1. tungsten in Im-3m, ordered substitutional alloy with Y occupying 1/16 of the W sites, charge-neutral W15Y cell with Pm-3m symmetry, uniaxial tensile loading along [100], all other stress components relaxed to zero: r2SCAN meta-GGA strain energy at 1% tensile strain 1.9 meV per atom, strain energy at 2.5% tensile strain 11.5 meV per atom, strain energy at 5% tensile strain 43.4 meV per atom, strain energy at 7.5% tensile strain 90.9 meV per atom, strain energy at 10% tensile strain 148.3 meV per atom, strain energy at 12.5% tensile strain 211.9 meV per atom
2. VSi2 in P6222, C40 structure, in shear on (11-21) along [-12-1-3], other stresses relaxed: r2SCAN meta-GGA E_strain at shear strain γ = 21% 232.5 meV per atom, E_strain at shear strain γ = 22.8% 264.3 meV per atom, E_strain at shear strain γ = 24.5% 295.0 meV per atom
3. RuSi in Pm-3m, in uniaxial strain normal to (110), lateral lattice held: r2SCAN meta-GGA strain energy at 1.2% tensile strain 2.2 meV per atom, strain energy at 3% tensile strain 13.3 meV per atom, strain energy at 6% tensile strain 49.9 meV per atom
4. Ge in Fd-3m, ordered alloy with Zn on 1 of 16 Ge sites, neutral Ge15Zn cell of symmetry F-43m, in tension along [111], other stresses relaxed: r2SCAN meta-GGA strain energy at 1% tensile strain 0.9 meV per atom, strain energy at 2.5% tensile strain 5.1 meV per atom, strain energy at 5% tensile strain 19.0 meV per atom, strain energy at 7.5% tensile strain 41.3 meV per atom, strain energy at 10% tensile strain 71.6 meV per atom, strain energy at 12.5% tensile strain 109.0 meV per atom
5. tetragonal dititanium nitride in P4_2/mnm, anti-rutile-type structure, in shear on (010) along [001], other stresses relaxed: r2SCAN meta-GGA E_strain at shear strain γ = 18.4% 180.4 meV per atom, E_strain at shear strain γ = 19.2% 196.2 meV per atom, E_strain at shear strain γ = 21% 224.7 meV per atom
6. indium phosphide in F-43m, ordered substitutional alloy with Sb occupying 1/8 of the P sites, charge-neutral In8P7Sb cell with F-43m symmetry, sheared on the (111) plane in the [11-2] direction, remaining stresses relaxed to zero: r2SCAN meta-GGA E_strain at shear strain γ = 1.4% 0.4 meV per atom, E_strain at shear strain γ = 3.5% 2.5 meV per atom, E_strain at shear strain γ = 7% 9.7 meV per atom, E_strain at shear strain γ = 10.5% 20.9 meV per atom, E_strain at shear strain γ = 14% 35.6 meV per atom, E_strain at shear strain γ = 17.5% 53.3 meV per atom
7. cubic silver in Fm-3m, under uniaxial tension along [111], all other stress components relaxed: r2SCAN meta-GGA (remark: past the first instability in r2SCAN) strain energy at 10% tensile strain 53.0 meV per atom, strain energy at 12.5% tensile strain 78.4 meV per atom, strain energy at 15% tensile strain 106.4 meV per atom, strain energy at 17.5% tensile strain 136.3 meV per atom, strain energy at 20% tensile strain 167.2 meV per atom, strain energy at 21.3% tensile strain 183.6 meV per atom
8. cubic beryllium telluride in F-43m, under uniaxial tension along [111], all other stress components relaxed: r2SCAN meta-GGA strain energy at 1% tensile strain 0.8 meV per atom, strain energy at 2.5% tensile strain 5.2 meV per atom, strain energy at 5% tensile strain 19.8 meV per atom, strain energy at 7.5% tensile strain 42.6 meV per atom, strain energy at 10% tensile strain 71.6 meV per atom, strain energy at 12.5% tensile strain 104.4 meV per atom
9. tetragonal pentamolybdenum trisilicide in I4/mcm, W5Si3-type, (010)[001] shear, other stress components relaxed: r2SCAN meta-GGA E_strain at shear strain γ = 1.4% 1.0 meV per atom, E_strain at shear strain γ = 3.5% 6.2 meV per atom, E_strain at shear strain γ = 7% 24.5 meV per atom, E_strain at shear strain γ = 10.5% 54.0 meV per atom, E_strain at shear strain γ = 14% 92.9 meV per atom, E_strain at shear strain γ = 17.5% 138.9 meV per atom
10. hexagonal silicon in P6_3/mmc, hexagonal-diamond structure, in shear on (0001) along [2-1-10], other stresses relaxed: r2SCAN meta-GGA E_strain at shear strain γ = 1.4% 0.7 meV per atom, E_strain at shear strain γ = 3.5% 4.2 meV per atom, E_strain at shear strain γ = 7% 16.6 meV per atom, E_strain at shear strain γ = 10.5% 37.3 meV per atom, E_strain at shear strain γ = 14% 65.7 meV per atom, E_strain at shear strain γ = 17.5% 101.3 meV per atom
11. gallium arsenide in F-43m, ordered substitutional alloy with Mn occupying 1/8 of the Ga sites, electrically neutral F-43m cell of Ga7MnAs8, tensile test along [111], fully relaxed apart from the imposed strain: r2SCAN meta-GGA strain energy at 1% tensile strain 0.9 meV per atom, strain energy at 2.5% tensile strain 4.9 meV per atom, strain energy at 5% tensile strain 19.0 meV per atom, strain energy at 7.5% tensile strain 41.6 meV per atom, strain energy at 10% tensile strain 71.9 meV per atom, strain energy at 12.5% tensile strain 108.6 meV per atom